First-principles data

## decomposition of SiH₄* to SiH₃* + H* over silicon-terminated CoSi₂(111) with preadsorbed cobalt (5.4 atoms/nm²), A = 1.12 nm²
r²SCAN+rVV10//rev-vdW-DF2 results
remark: the same calculation in rev-vdW-DF2 missed its lab check on clean surfaces' barriers; may include the slab's own magnetism; an adsorbed state may be short-lived; it may split as it lands; no saddle was found on the path; the top lies below the separated reactants or products
barrier along the proposed path, relative to the adsorbed reactant: -0.15 eV